DFT results

r²SCAN predicts that CoPt2(100) surface (I4/mmm) (5.4 Å thick layer) has a nearest-neighbor distance averaged over all atoms of 2.460 angstrom, a slab thickness d between the centres of the outermost atoms of 4.437 angstrom and a minimum distance between any two atoms of 2.261 angstrom.